DFT-LDA run on Ti₂NiAl (space group I4/mmm, No. 139), (100) slab, 4.1 Å film finished: computed E_gap = 0.00 eV
HSE06 hybrid DFT run on YAuCuIn, (110)-oriented film, about 10 Å thick, with Pt for the outermost Au finished: computed E_gap = 0.00 eV
MS1 run on Ag₂Fe₂Rh₈Al₃Ga (space group I4/mmm, No. 139) finished: computed E_gap = 0.00 eV
HSE03 run on VNi₂Te₃ (space group P2₁/m, No. 11), free-standing 2D crystal, 1 layer finished: computed E_gap = 0.00 eV
HSE06 hybrid DFT run on CuAgNb2O6 (space group P21) finished: computed E_gap = 1.86 eV
HSE06 hybrid DFT run on Pd₃AuSn₆ (space group R-3m, No. 166) finished: computed E_gap = 0.00 eV
HSE06 hybrid DFT run on BaPd₂Al₅ (space group Immm, No. 71), (010) slab, 7.3 Å film finished: computed E_gap = 0.00 eV
DFT-LDA run on Ta₂WN₃ (space group P-6m2, No. 187), (11-20) slab, 8.7 Å film finished: computed E_gap = 0.00 eV
DFT (PBEsol) run on CaTaNi₆ (space group P4/mmm, No. 123) finished: computed E_gap = 0.00 eV
MS1 run on Cs₂Rb₂KNaAs₂ (space group P3m1, No. 156) finished: computed E_gap = 0.38 eV
vdW-DF2 run on Heusler TiCo₂Si, (110) slab, 4.0 Å film finished: computed E_gap = 0.00 eV
HSEsol run on Mg₂Zn₂S₃Se (space group P4/mmm, No. 123) (remark: doubtful) finished: computed E_gap = 0.28 eV
r2SCAN meta-GGA run on Co₃Ni₅ (space group Cmmm, No. 65) finished: computed E_gap = 0.00 eV
HISS run on SrGeOSe₂ (space group P2₁2₁2₁, No. 19), (100) slab, 4.6 Å film finished: computed E_gap = 3.81 eV; vs lab value: bulk SrGeOSe2 (orthorhombic, P212121): band gap 3.16 eV
MS0 run on CrRu5Si4 (space group P4/mmm) (remark: not the ground state) finished: computed E_gap = 0.00 eV
r2SCAN meta-GGA run on CrRh₂ (space group P-62m, No. 189) finished: computed E_gap = 0.00 eV